First-principles data

| Crystal | Space group | Functional | Theoretical density [g/cm³] | Signed distance to the hull of all other phases (positive above) [meV atom⁻¹] | Cohesive energy per atom [eV atom⁻¹] |
|---|---|---|---|---|---|
| InSb3O6 | C2 | r²SCAN+rVV10 | 6.18 | 26 | 4.35 |